At the vdW-DF-cx level, ilmenite zinc metastannate (remark: doubtful: it includes the strain energy of another functional's geometry) shows a formation energy per atom of -1.75 eV atom⁻¹.
At the r2SCAN meta-GGA level, ZnInGaTe4 [I-4] (remark: doubtful) shows an average electron effective mass of 0.13 m0.